{"compound": "tin sesquiselenide", "space_group": "Pnma", "method": "r²SCAN+rVV10", "mean Bader effective charge QB of Sn [e]": 1.14, "mean Bader effective charge QB of Se [e]": -0.76}
{"compound": "CoFe5", "space_group": "P4/mmm", "method": "r2SCAN", "elastic stiffness constant C11 [GPa]": 254, "elastic stiffness constant C12 [GPa]": 163, "elastic stiffness constant C13 [GPa]": 149, "elastic stiffness constant C33 [GPa]": 240, "elastic stiffness constant C44 [GPa]": 118, "elastic stiffness constant C66 [GPa]": 120}
{"compound": "BiCa4SbS", "space_group": "I4mm", "method": "r²SCAN+rVV10", "abs(CQ) for Sb [MHz]": 160, "highest zero-field quadrupole resonance frequency of the Sb nuclei [MHz]": 48.1, "main component Vzz of the EFG tensor at S [×10²¹ V/m²]": 4.28, "electric field gradient asymmetry η at the sulfur nucleus": 0.00, "abs(CQ) for S [MHz]": 7.18, "highest zero-field quadrupole resonance frequency of the S nuclei [MHz]": 3.59}
{"compound": "SmOI", "space_group": "P4/nmm", "method": "r²SCAN+rVV10", "abs(CQ) for I [MHz]": 91.1, "highest zero-field quadrupole resonance frequency of the I nuclei [MHz]": 27.3}